Calculated properties

calcium-doped HfO2 in the polar Pca2_1 phase, Ca on 3.12% of cation sites with compensating V_O on 1.56% of O sites, (001)-oriented film at +1% biaxial strain, single Hf31CaO63 special quasirandom structure by r²SCAN+rVV10 => effective coordination of Ca atoms 6.0, average bond length of Ca 2.304 angstrom, effective coordination of Hf atoms 6.6, average bond length of Hf 2.135 angstrom, effective coordination of O atoms 3.4, average bond length of O 2.137 angstrom